First-principles data

At the MS0 level, a substitutional gold impurity at the platinum site (next to 6 Mg and 3 Sc) in trigonal MgScPt intermetallic (P31m, no. 157) (1/18 substitution) (remark: doubtful: it includes the strain energy of another functional's geometry) shows a substitution energy of 0.67 eV.
At the MACE-MPA-0 (machine-learned potential) level, Pb substituting for Ti in C54 TiSi2 (Fddd) (1 in 12) shows a substitution energy of 5.23 eV.
At the HSE06 hybrid DFT level, Li substituting for Au in Sr2Pt3AuSi4 (P-4m2) (1 in 4) shows a substitution energy of -0.03 eV.
At the DFT-LDA level, a substitutional selenium impurity at the iodine site (site 2 of 5) in monoclinic niobium iodide NbI$_5$ (P2$_1$/c, no. 14) (1/20 substitution) shows a substitution energy of 1.49 eV.
According to r2SCAN+rVV10+SOC, Li substituting for Rh in B2 RhAl (Pm-3m) (1 in 32) (remark: doubtful) has a substitution energy of 1.75 eV.
At the HSE06 hybrid DFT level, Br substituting for Te in CuInSTe (Cc) (1 in 8) shows a substitution energy of 0.73 eV.
At the SevenNet-l3i5 (machine-learned potential) level, a substitutional fluorine impurity at the oxygen site (4-fold site) in M-type TaGdO$_4$ (C2/c, no. 15) (1/16 substitution) shows a substitution energy of 1.02 eV.
At the HSE06 hybrid DFT level, a substitutional calcium impurity at the barium site in rhombohedral Ba$_6$IrPt$_2$ intermetallic (R-3, no. 148) (1/24 substitution) shows a substitution energy of 0.10 eV.
At the DFT (PBEsol) level, a substitutional chlorine impurity at the boron site in trigonal Rh$_9$La$_3$B$_2$Sb (P-3m1, no. 164) (1/4 substitution) shows a substitution energy of 2.08 eV.
According to DFT-LDA, a substitutional cadmium impurity at the scandium site in tetragonal Y$_2$ScRh$_3$ intermetallic (P4/mmm, no. 123) (1/4 substitution) (remark: doubtful: it includes the strain energy of another functional's geometry) has a substitution energy of 1.38 eV.
At the HSE06 hybrid DFT level, Ge substituting for Sb in LiCa3SbO6 (R-3c) (1 in 4) shows a substitution energy of 1.74 eV.
At the HSE06 hybrid DFT level, a substitutional boron impurity at the nitrogen site (site 2 of 5) in orthorhombic zirconium titanium nitride Zr$_3$Ti$_5$N$_8$ (F222, no. 22) (1/16 substitution) shows a substitution energy of 2.21 eV.
At the PET-OMAD-S (machine-learned potential) level, Sc substituting for Mo (next to 5 Se and 1 Te) in NbMo3Se7Te (P1) (1 in 6) (remark: doubtful: it includes the strain energy of another functional's geometry) shows a substitution energy of -0.57 eV.
At the SevenNet-0 (machine-learned potential) level, Ti substituting for Ta (next to 8 Mo and 6 Ta) in Ta3Mo5 (I4mm) (1 in 12) shows a substitution energy of -0.11 eV.
At the r2SCAN+rVV10 level, a substitutional zirconium impurity at the niobium site in Heusler AlRu$_2$Nb (1/8 substitution) shows a substitution energy of -0.21 eV.
According to vdW-DF3-opt2, P substituting for Ga in hexagonal InGaO3 (P63/mmc) (1 in 6) has a substitution energy of 2.61 eV.
According to DFT (PBEsol), Cd substituting for Nb (site 1 of 3) in BaNb7O9 (P4/mmm) (1 in 14) has a substitution energy of 2.89 eV.
At the HSE06 hybrid DFT level, a substitutional calcium impurity at the scandium site (8-fold site) in hexagonal scandium silicide Sc$_5$Si$_3$ (P6$_3$/mcm, no. 193) (1/30 substitution) shows a substitution energy of 1.39 eV.
At the r2SCAN+SOC level, a substitutional tin impurity at the silicon site in tetragonal barium copper aluminum silicide BaCuAlSi$_2$ (I-4m2, no. 119) (1/10 substitution) (remark: doubtful: it includes the strain energy of another functional's geometry) shows a substitution energy of -0.01 eV.
At the DFT (PBEsol) level, a substitutional antimony impurity at the copper site in ilmenite-type VCuO$_3$ (R-3, no. 148) (1/8 substitution) (remark: doubtful: two programs disagree under PBEsol) shows a substitution energy of 0.54 eV.
At the OFR2 level, a substitutional selenium impurity at the molybdenum site in monoclinic molybdenum arsenide MoAs$_2$ (C2/m, no. 12) (1/12 substitution) (remark: doubtful: it includes the strain energy of another functional's geometry) shows a substitution energy of 3.22 eV.
At the r2SCAN meta-GGA level, a substitutional gold impurity at the bismuth site in cubic Bi$_4$Si$_3$O$_{12}$ (I-43d, no. 220) (1/8 substitution) shows a substitution energy of 5.26 eV.
At the HSE06 hybrid DFT level, Y substituting for Zr in K2Li2ZrTe4 (C2) (1 in 4) shows a substitution energy of 0.47 eV.
According to DFT (PBEsol), a substitutional nitrogen impurity at the carbon site (site 1 of 4) in orthorhombic Si$_8$C$_7$Ge (Amm2, no. 38) (1/14 substitution) has a substitution energy of -0.77 eV.
At the r2SCAN meta-GGA level, Te substituting for Se (site 2 of 7) in Be3Cd2Zn2Se7 (Cm) (1 in 21) shows a substitution energy of 0.58 eV.
At the MACE-MPA-0 (machine-learned potential) level, a substitutional mercury impurity at the aluminum site in monoclinic Au$_5$Ag$_5$Al$_2$ intermetallic (C2/m, no. 12) (1/6 substitution) shows a substitution energy of 0.95 eV.
According to r2SCAN+rVV10, As substituting for Se (next to 1 Bi and 2 Sb) in Bi3Sb3Se2Te7 (Cm) (1 in 6) (remark: doubtful: it includes the strain energy of another functional's geometry) has a substitution energy of 0.95 eV.
According to r2SCAN+rVV10, a substitutional nitrogen impurity at the carbon site in tetragonal nickel indium carbide Ni$_6$In$_2$C (P4/mmm, no. 123) (1/4 substitution) (remark: doubtful: it includes the strain energy of another functional's geometry) has a substitution energy of -0.23 eV.
According to r2SCAN meta-GGA, a substitutional tin impurity at the copper site in stannite ZnCu$_2$GeS$_4$ (I-42m, no. 121) (1/10 substitution) has a substitution energy of 2.82 eV.
According to DFT (PBEsol), a substitutional cobalt impurity at the iridium site (next to 12 Ir) in cubic MoIr$_7$ intermetallic (Fm-3m, no. 225) (1/28 substitution) has a substitution energy of 0.14 eV.
According to r2SCAN+D3(BJ), V substituting for Pt in 1T-PtSe2 (P-3m1) (1 in 9) has a substitution energy of -0.63 eV.
According to DFT (PBEsol), Te substituting for Se in Mg6S5Se (C2/m) (1 in 6) has a substitution energy of 1.44 eV.